First-principles data

compound, theory, remark, mean electron effective mass [m_e]
amorphous In-Ga-Zn oxide (In:Ga:Zn = 3:2:1), r2SCAN, a learned potential made the glass; not checked against measurements, 0.224
"In-Ga-Zn-O in the amorphous phase, cation composition In:Ga:Zn = 1:1:2", HSE06, a learned potential made the glass; not checked against measurements, 0.268
"In-Ga-Zn-O in the amorphous phase, cation composition In:Ga:Zn = 1:3:2", r2SCAN, a learned potential made the glass; not checked against measurements, 0.258
"In-Ga-Sn-O in the amorphous phase, cation composition In:Ga:Sn = 4:1:1", HSE06, a learned potential made the glass; not checked against measurements, 0.226